First-principles data

Within r²SCAN, an O atom (bonded to 2 In and 1 Ga; 3.55 Å from the defect) at interstitial H (charge -1; as a hydroxyl; nearest metals Zn at 2.6 Å, In at 2.7 Å, In at 2.7 Å, Ga at 3.0 Å and Ga at 3.3 Å) in amorphous InGaZnO4 with a low mass density of 5.24 g cm⁻³ (remark: not checked against measurements; a learned potential made the glass; metals trap two of the electrons, and in HSE06 such forms are almost never as stable as charge +1; includes a lasting rearrangement of the glass; without the cell's charged background, about 0.2 eV higher per unit of positive charge; with the core hole its sign may differ) is found to have an initial-state O 1s binding-energy shift (relative to its element's mean in the defect-free film) of 0.14 eV and an initial-state O 1s binding-energy shift (relative to the same atom without the defect) of -0.13 eV.
Within r²SCAN, an O atom (bonded to 4 In; 3.49 Å from the defect) at an O vacancy (charge +2; the missing O was bonded to 3 In and 1 Zn; nearest metals Zn at 1.9 Å, In at 2.3 Å, In at 2.4 Å, In at 2.6 Å and In at 3.4 Å) in amorphous indium gallium zinc oxide with an atomic ratio of In:Ga:Zn = 3:1:2 (remark: not checked against measurements; a learned potential made the glass; includes a lasting rearrangement of the glass; without the cell's charged background, about 0.2 eV higher per unit of positive charge; with the core hole its sign may differ) is found to have an initial-state O 1s binding-energy shift (relative to its element's mean in the defect-free film) of -0.41 eV and an initial-state O 1s binding-energy shift (relative to the same atom without the defect) of -0.28 eV.